Simulation summary

* gaseous Hacnac⁻, doublet, anion of: 4-methylamino-3-penten-2-one: ωB97X-D3(BJ) (remark: more diffuse functions might bind the anion more; the ion is at best metastable) Hirshfeld q_min(CH₃) -0.09 e, most positive stockholder (Hirshfeld) charge on a single CH₃ moiety -0.01 e, min. Hirshfeld charge, single C atom (no C–H bond) -0.08 e, max. Hirshfeld charge per C atom bearing no H -0.03 e, Hirshfeld charge of the NH group -0.12 e, Hirshfeld charge of the CH group -0.18 e